β-Si3N4(0001) slab capped with 6.0 OH/nm² and 6.0 NH/nm², etch step (*N)2(*NH)Si(OH) + H2O(g) → (*N)2Si(OH)2···*NH2 (H2O adding across the Si-N back bond (to *NH)), 1.50 nm² cell
functional: transition-state theory on RPBE//r2SCAN+rVV10
remark: r2SCAN+rVV10 missed its lab check on barriers; the surface is metastable, as it has a lower form
log10 of the reaction rate per free site in s⁻¹ from the gas phase at 1 Torr and 25 °C: -33.3
log10 of the reaction rate per free site in s⁻¹ from the gas phase at 1 Torr and 250 °C: -18.2
log10 of the reaction rate per free site in s⁻¹ from the gas phase at 1 Torr and 600 °C: -10.0
base-10 logarithm of the first-order rate constant in s⁻¹ for reaction of the adsorbed reactant at 25 °C: -25.5

Ir_4 cluster on monolayer MoTe2, lowest flat-lying form
functional: r2SCAN+rVV10
remark: the flat form isn't level
minimum Ir–Ir distance within the cluster: 2.47 Å
shortest interatomic distance to Te in the surface: 2.49 Å
overall charge state of the cluster from Bader charge analysis: -0.95 e
Hirshfeld net spin population N↑ − N↓ of the cluster: 0.0 μ_B
metal–support adhesion energy of the whole cluster, with the free cluster held in its adsorbed shape (positive if bound): 5.18 eV

gaseous BMe2(NMe3), name: dimethyl(trimethylamine)boron
functional: ωB97M-V//ωB97X-D3(BJ)
change in cation energy upon geometry optimization from the neutral structure: -0.92 eV

In-Ga-Zn oxide (amorphous, 5:1:3 metal atomic ratio), Zn atom (bonded to 4 O at 1.89 to 2.10 Å), defect-free, quenched sample 4
functional: r2SCAN with semicore states
remark: such values missed their lab check; a learned potential made the glass
⁶⁷Zn NMR quadrupolar coupling parameter C_Q: -27.1 MHz

α-phase Al2O3(0001) surface after hydroxylation, with an areal density of bridging OH of 15.3 nm⁻², reaction O-AlMe2* + O → O-AlMe(CH2)* + OH (hydrogen abstraction by a radical; following O-H* + AlMe3 → O-AlMe2* + CH4; the grafted Al is bonded to one O and one OH of the surface), 1.37 nm² cell
functional: r2SCAN+rVV10
remark: not checked against measurements; no saddle was found
forward barrier from the beginning of the reaction path: 0.00 eV
energetic span δE, max(Ej − Ei) with state j after state i, desorption included: 0.52 eV

aqueous cleavage of the Si-N bond of Si(OH)2-NH in the ring Si(OH)2NH(SiH2NH)3 (a cluster model of silicon nitride) by F⁻, 3 further explicit waters, etchant at 1 mol/L, associative path
functional: ωB97M-V/SMD//B3LYP-D4
remark: this method missed its lab check; ωB97M-V's Si-N barriers are far below those from measured etch rates
maximum Gibbs energy rise from the reactants or any minimum to a later transition state at 25 °C: 75.2 kJ mol⁻¹
log₁₀(k_TST/s⁻¹) per bond (25 °C, [etchant] = 1 M): -0.4
log k2 (Eyring, per bond, k2 in M⁻¹ s⁻¹, 25 °C, infinite dilution): -0.4

α-quartz silicon dioxide, Si_i defect, charge +1, spin 1/2, about C1 symmetry, nucleus: O with 2 Si at 1.59 to 1.60 Å, 3.29 Å from the atom with the most spin
functional: r2SCAN on HSE06 geometries
remark: the state is in doubt; in a test radical the isotropic part was over 25% off the all-electron value
Fermi contact hyperfine coupling a_iso of ¹⁷O: -23.2 MHz
b(¹⁷O) in A∥ = a + 2b: -4.66 MHz

O interstitial in amorphous In-Zn-O (In:Zn = 2:1), at a site where it rests at charge 0 as a peroxide ion, with O bonded to Zn at 2.02 Å, In at 2.31 Å, and O bonded to In at 2.12 Å, Zn at 2.15 Å, Zn at 2.16 Å
functional: HSE06 hybrid DFT
remark: a learned potential made the glass; not checked against measurements, and a related check on crystals missed; the RPA puts such levels lower in energy; one site in one model
(0/2-) charge transition level below the CBM: 0.49 eV

gas-phase reaction ZrCl4(py) → ZrCl4 + pyridine, py: pyridine
functional: PBE0-D3(BJ)
remark: not checked against measurements
BDE at 298 K: 91.5 kJ mol⁻¹
reaction entropy at 298 K and 1 bar: 152 J/(mol K)

bare Ru(0001), reaction F* + BF2* → BF3 (ligand's removal by a reducing agent's fragment; following BF3 → BF2* + F*; the grafted B is bonded to one Ru of the surface), 1.01 nm² cell
functional: RPBE//r2SCAN+rVV10
remark: not checked against measurements
activation barrier: 0.18 eV
reverse barrier from the adsorbed products: 0.52 eV
energetic span δE, max(Ej − Ei) with state j after state i, desorption included: 0.18 eV

4H-silicon carbide (P63mc, hexagonal), La_C defect, 4H polytype, hexagonal (h) C site, charge -1, La relaxed off the site, no free-carrier scattering, averaged over directions
functional: HSE06 (partly with r2SCAN force constants) + T-matrix and Boltzmann transport
remark: the same calculation in r2SCAN missed its lab check on dopants that give free carriers; the defect's scattering is probably a little low; from a small supercell, whose images affect the defect strongly
lattice thermal conductivity at 300 K for a defect concentration of 1 × 10¹⁷ cm⁻³: 464 W/mK
lattice component of the thermal conductivity at 300 K with 1 × 10¹⁸ defects per cm³: 420 W/mK
κ_lat(300 K) at a defect concentration of 1×10¹⁹ cm⁻³: 291 W/mK
lattice contribution to the thermal conductivity at 300 K with 1 × 10²⁰ defects per cm³: 117 W/mK

monoclinic HfO2 (P21/c), Si on Hf's site next to a vacancy of O, charge +2, on the O site with 3 Hf at 2.04 to 2.14 Å and the O site with 4 Hf at 2.14 to 2.25 Å, atom: Si with 4 O at 1.67 to 1.70 Å, part of the defect
functional: r2SCAN ΔSCF
remark: such values missed their lab check; the frozen core may make Si's shifts 10 to 20% too large
Si 2p core-level shift with respect to Si_Hf in the 0 charge state: 0.31 eV
initial-state Si 2p binding-energy shift with respect to the Si_Hf defect with charge 0: 0.25 eV
final-state contribution to the Si 2p core-level shift relative to Si on the Hf site in charge state 0: 0.06 eV

β-ZrF4(100), ligand transfer F* + BCl3 → Cl* + BFCl2, which hands Cl to a top Zr atom (originally bonded to 6 F; already with 2 Cl in place of as many F), 1.54 nm² cell
functional: HSE06-D3(BJ)//r2SCAN+rVV10
remark: r2SCAN+rVV10 missed its lab check on barriers; includes a rearrangement after desorption
highest overall barrier between any state and a later state, with the desorption step counted: 0.90 eV

bare Ag(111), surface Ag atom (bonded to 9 Ag; level with the surface's top heavy atom; one of 16 alike)
functional: r2SCAN on r2SCAN+rVV10 geometries
Bader atomic charge q(Ag) in the electronic ground state: -0.03 e
Q_Bader of Ag (final state, incl. core-hole charge): 0.37 e

amorphous MgSiO3, reaction Mg-O + H2O → Mg-OH + H-O of one molecule with one Mg-O bond, at one 1.99 Å bond picked as typical, with the attacked Mg bonded to 5 O, and the leaving O to 1 Si and 2 Mg at angles of 121° and 145° to the bond
functional: PBE0-D3(BJ) on r2SCAN+rVV10 geometries
remark: a learned potential made the glass
calculated electronic gap of the cell at k = 0 before the gas molecule enters: 6.20 eV
calculated Γ-point band gap of the supercell in the pre-reaction complex: 6.22 eV

the reaction RhH* + H* → Rh* + H2* on Rh(111)
functional: harmonic transition-state theory on RPBE//rev-vdW-DF2
log10 of the site-normalized forward rate constant in s⁻¹ at unit coverages, 200 °C: 6.5
log10 of the site-normalized forward rate constant in s⁻¹ at unit coverages, 300 °C: 7.9
log10 of the site-normalized forward rate constant in s⁻¹ at unit coverages, 400 °C: 8.8
common logarithm of the rate constant of the back reaction in s⁻¹ per site, at 300 °C and unit coverages: 12.6

bare monoclinic WO3(001) substrate, ordered monolayer of the alcohol C18H38O (R-OH → RO* + H*, R = octadecyl, H* on a surface anion)
functional: rev-vdW-DF2
remark: not checked against measurements; a small difference, which magnifies errors; at one density or more, protons moved, so the layer isn't quite the equation's product
differential reaction energy per molecule from 1.84 to 3.69 molecules/nm² (negative = favorable): -2.8 eV

bare Ir(111), C atom (in CH3N; bonded to 3 H and N) of the adsorbed product of the step NMe2* → NMe* + CH3* (earlier: NMe2 is adsorbed alone), coverage 0.98 per nm²
functional: r2SCAN ΔSCF on r2SCAN+rVV10 geometries
remark: not checked against measurements; the product may have lower forms
core-level C 1s binding-energy shift (relative to C bonded to 3 H and N in gaseous HNMe2, after adding the adsorbate-free surface's work function): -0.86 eV
initial-state part of the C 1s shift (relative to C bonded to 3 H and N in gaseous HNMe2, after adding the adsorbate-free surface's work function): 1.71 eV
final-state (screening) part of the C 1s shift (relative to C bonded to 3 H and N in gaseous HNMe2, after adding the adsorbate-free surface's work function): -2.57 eV

Si-O bond breaking by H2O, with assistance from NH3, in the water-solvated Si(OSiH3)2F-OSiH3 cluster model of SiO2, 3 further explicit waters, etchant at 1 mol/L, associative path
functional: ωB97M-V/C-PCM//B3LYP-D4
remark: this method missed its lab check
maximum Gibbs energy rise from the reactants or any minimum to a later transition state at 25 °C: 60.1 kJ mol⁻¹
log₁₀(k_TST/s⁻¹) per bond (25 °C, [etchant] = 1 M): 2.3

In-Ga-Zn oxide (amorphous, 1:1:4 metal atomic ratio), Zn atom (bonded to 4 O; to 5 O without the defect; 2.35 Å from the defect) at an O vacancy holding one H (charge -1; as H on metal; the missing O was bonded to 1 In, 1 Ga and 1 Zn; nearest metals Ga at 2.0 Å, In at 2.1 Å, Zn at 2.4 Å, In at 3.2 Å and Zn at 3.5 Å)
functional: r2SCAN meta-GGA
remark: such values missed their lab check; a learned potential made the glass; it may ionize in a larger cell; metals trap two of the electrons, and in HSE06 such forms are almost never as stable as charge +1; the sign means little, as η is near 1
⁶⁷Zn NMR quadrupolar coupling parameter C_Q: 16.2 MHz
asymmetry parameter of the nuclear quadrupole interaction: 0.98

amorphous InGaZnO4 with a low mass density of 5.24 g cm⁻³, O atom (bonded to 2 Ga and 1 Zn; 2.96 Å from the defect) at an O vacancy (charge 0; the missing O was bonded to 2 In and 2 Zn; nearest metals In at 1.8 Å, In at 2.2 Å, Zn at 2.5 Å and Zn at 2.6 Å)
functional: LAK on r2SCAN geometries
remark: such values missed their lab check; a learned potential made the glass
¹⁷O NMR quadrupolar coupling parameter C_Q: 3.62 MHz

the gas-phase dissociation CoOCl2 → CoOCl + Cl
functional: CCSD(T)//ωB97X-D3(BJ)
remark: not checked against measurements; some of this molecule's thresholds have a large triples correction
bond strength (BDE, 0 K): 1.86 eV

MnP-type nickel monosilicide, (Sn_Ni + Va_Ni) complex, in the lowest form on its migration path
functional: r2SCAN meta-GGA
remark: a rival form or path lies close; not checked against measurements
V_rel: 9.8 Å^3

third transition state in the aqueous cleavage of the Si-O bond of Si(OH)3-OSn(OH)3 (a cluster model of a silicate of Sn) by water (helped by H3PO4), 3 further explicit waters, etchant at 1 mol/L, associative path; at this point: H transfer
functional: B3LYP-D4/C-PCM
Si–O(leaving group) distance: 1.735 Å
imag. freq. (abs. value): 492 1/cm

T-phase (P42/nmc) ZrO2 (110) film with 2 layers of metal ions and vacuum on both sides, indexed on a 3.6 × 3.6 × 5.2 Å cell, with 2 H2O taken up on each face per 26 Å² cell
functional: one-shot HSE06 on r2SCAN+rVV10 orbitals and geometries
remark: the same calculation in r2SCAN+rVV10 missed its lab check
surface energy γ (mean of both faces, relative to the crystal and free H2O at 0 K): -0.10 J m-2

the gas-phase reaction Hf(CH3O)3Cp + Si(OH)(CH3)(OSiH3)2 → Hf(OSi(CH3)(OSiH3)2)(CH3O)2Cp + CH3OH, second reactant: a molecular model of a silanol beside a methyl; surface modeled: a low-k organosilicate
functional: ωB97M-V//ωB97X-D3(BJ)
remark: not checked against measurements
ΔHr(T = 298 K): -39.2 kJ mol⁻¹
Gibbs free energy change for the reaction at 100 °C and 1 bar: -16.4 kJ mol⁻¹
Gibbs free energy change for the reaction at 200 °C and 1 bar: -10.6 kJ mol⁻¹
Gibbs free energy change for the reaction at 300 °C and 1 bar: -4.8 kJ mol⁻¹
Gibbs free energy change for the reaction at 400 °C and 1 bar: 1.0 kJ mol⁻¹

SiI2OC(CH3)(CHC(CH3)(O)) adsorbed on Sc/Si-terminated ScSi(010) (axes c < a < b)
functional: rev-vdW-DF2
max. Si-I bond length (adsorbate): 2.79 Å

beta-Ga2O3 (C2/m), Li on Ga's site, on the Ga site with 6 O neighbours at a mean 2.00 Å, net spin 1 μB at charge -1 and 0 μB at charge -2, in a metastable form at charge -1
functional: HISS + one-dimensional multiphonon theory with HSE06 coupling
remark: the host also self-traps holes; from an extrapolated curve; other routes probably dominate; near or past the s-wave limit, so it only shows fast capture; such values missed their lab check badly, and real capture can be far faster
direct non-radiative multiphonon capture cross-section for holes at 300 K, defect initially in charge state -2: 1.6e-14 cm²

In-Ga-Zn oxide (amorphous, 4:2:3 metal atomic ratio), O atom (bonded to 2 In and 2 Zn; 3.54 Å from the defect) at interstitial H (charge +1; as a hydroxyl; nearest metals Zn at 2.5 Å, In at 2.6 Å, Ga at 2.6 Å, In at 3.3 Å and Ga at 3.4 Å)
functional: LAK on r2SCAN geometries
remark: such values missed their lab check; a learned potential made the glass; includes a lasting rearrangement of the glass
¹⁷O NMR quadrupolar coupling parameter C_Q: 2.10 MHz

gas-phase ion-pair formation e⁻ + AlMe2(NH2) → AlMe2⁺ + NH2⁻ + e⁻
functional: PBE0-D3(BJ)//ωB97X-D3(BJ)
remark: not checked against measurements
thermochemical threshold at 0 K: 10.13 eV

N on O's site in amorphous In-Ga-Zn oxide (In:Ga:Zn = 3:1:2), at an O site originally bonded to In at 2.08 Å, In at 2.09 Å, In at 2.12 Å
functional: HSE06 hybrid DFT
remark: a learned potential made the glass; not checked against measurements, and a related check on crystals missed; a single hole may be bound too weakly; one site in one model
effective electron correlation energy (U): 0.71 eV

bilayer α-In2Se3 with oppositely polarized layers (tetrahedral sides outward) in AbBcA BaCcB registry, under a vertical pressure of 1 GPa, sites lettered from the bottom, anions in capitals
functional: DFT-LDA
remark: not checked against measurements; a layer's own planes slip at some shifts, so it may keep its form only by symmetry
vertical distance between the nearest atomic planes of adjacent layers: 2.654 Å
Δφ (electrostatic potential in vacuum, above minus below): 51.2 mV
interlayer C-mode frequency (rigid-layer approximation): 16.6 1/cm
rigid-layer breathing mode frequency: 28.9 1/cm
V_top − V_bottom (mean electrostatic potential at each layer's atoms): 51.9 mV